{"formula": "BiGaPd2Zr2", "sg": "I-42d", "case": "(101) facet, terminated by a half-occupied layer of Pd over ZrBi, Pd and ZrGa, from the bulk band edges", "xc": "DFT-HSE06", "IP [eV]": 4.20}